formula & symmetry & functional & remark & m$_{h}$* (harmonic average over directions) [m_e] \\
\hline
Sc$_{3}$O$_{4}$Br & No. 123 & optB86b-vdW & doubtful & 0.953 \\
TaK$_{2}$SCl$_{5}$ & No. 107 & rev-vdW-DF2 & doubtful & 1.434 \\